First-principles data

Compound	Space group	Case	Functional	Result
CaTl2MoWO8	R3m	-	mBJ	calculated band-gap energy 4.16 eV
t-lanthanum vanadate	-	+1% strain applied along the [100] axis	r2SCAN meta-GGA	CBM effective mass 1.24 m_0